| formula | system | theory | remark | site-projected s spin magnetisation (PAW sphere) [electrons] | l = 1 projected spin population in the atom's PAW augmentation sphere [electrons] | nd↑ − nd↓ in the atom's PAW sphere [electrons] |
|---|---|---|---|---|---|---|
| amorphous-phase InGaZnO₄ | In atom (neighbours O at 2.08, 2.10, 2.14, 2.17 and 2.20 Å; nearest metal Ga at 3.04 Å; 5.9 Å from the defect) at an O vacancy holding one H (charge 0; as H on metal; the missing O was bonded to 1 In, 1 Ga and 1 Zn; nearest metals Ga at 1.8 Å, In at 2.0 Å, Zn at 2.5 Å, Zn at 2.8 Å and Ga at 3.6 Å) | LAK on r2SCAN geometries | a learned potential made the glass; it may ionize in a larger cell; this form is never the stable one in HSE06 | 0.003 | 0.001 | 0.000 |